Simulation summary

Task: estimate the LAK on r²SCAN geometries result for an O atom (bonded to 2 In and 1 Zn; 3.13 Å from the defect) at an O vacancy holding one H (charge -1; as H on metal; the missing O was bonded to 3 Ga; nearest metals Ga at 1.9 Å, Ga at 2.4 Å, Ga at 2.5 Å, Ga at 2.7 Å and Zn at 3.4 Å) in a-InGaZnO₄ (cooling rate 3 K/ps) (remark: such values missed their lab check; a learned potential made the glass; it may ionize in a larger cell; metals trap two of the electrons, and in HSE06 such forms are almost never as stable as charge +1).
Answer: quadrupole coupling C_Q of ¹⁷O 6.14 MHz